First-principles data

r2SCAN+rVV10 gives a Ga atom (in CH4GaO; bonded to O and C, and to 2 O of the surface) of the adsorbed product of the step O-GaMe2* + H2O → O-GaMe(OH)* + CH4 (earlier: GaMe3 binds at O-H and loses Me as CH4) on surface-hydroxylated bixbyite-structured In2O3(111) bearing 3.4 bridge-bonded OH per nm² (coverage 0.56 per nm²) (remark: the product may have lower forms) a length of the Ga–O bond of 1.86 Å, a length of the Ga–C bond of 1.94 Å, a shortest Ga–O bond length to the surface of 1.87 Å, a Ga-O bond length to surface (max) of 1.93 Å and a perpendicular height above the outermost heavy atom of the adsorbate-free substrate of 1.4 Å.